Simulation summary

We ran r2SCAN + one-dimensional multiphonon theory with HSE06 coupling on Mn on Ga's site in wurtzite GaN (P63mc) (net spin 2 μB at charge +2 and 3 μB at charge +1) (remark: such values missed their lab check badly, and real capture can be far faster) and found that its direct multiphonon-emission cross section for valence-band hole capture at 300 K, q = +1 is 6.6e-17 cm².
When SO2 on Ru(0001) precovered with 0.25 ML O in hcp sites, (2×2) cell (undissociated, 0.99 molecules/nm²) is calculated with vdW-DF2, the min. d(S–Ru), adsorbate S to surface Ru is 2.39 Å.
We ran r2SCAN+rVV10 on an F atom (no bond to the surface; accepting 3 H bonds from N) of reacted XeF2 (split into Xe (with no bond to the surface), F (with no bond to the surface) and F (on Al)) on NH2-terminated AlN(0001) with NH3 replacing NH2 on one in four of the top Al atoms (surface coverage 1.00 nm⁻²) (remark: the slab has an unscreened polarization field; other products may be lower) and found that its shortest H-bond length H···A (accepted from N) is 1.49 Å and its height above the topmost non-hydrogen atom of the adsorbate-free surface is 1.8 Å.
We ran r2SCAN + spin-orbit coupling on PPd5Zn (P4/mmm, No. 123) (remark: not checked against measurements) and found that its Sharvin conductance per unit area through the (001) plane is 0.547 ×10¹⁵ S/m², its Sharvin conductance per unit area through the (100) plane is 0.414 ×10¹⁵ S/m², its Sharvin conductance per unit area through the (110) plane is 0.455 ×10¹⁵ S/m², its Sharvin conductance per unit area through the (101) plane is 0.481 ×10¹⁵ S/m², its Sharvin conductance per unit area through the (111) plane is 0.481 ×10¹⁵ S/m² and its ballistic conductance per area, mean over all planes is 0.489 ×10¹⁵ S/m².